SrScSi (space group P4/nmm) by DFT-r2SCAN → formation energy per atom -0.6 eV atom⁻¹
K₂CdFeO₄ (space group I-4, tetragonal) by r2SCAN+U shifted to the HSE06 gap → no(589 nm) 2.21, refractive index nc at 589 nm 1.90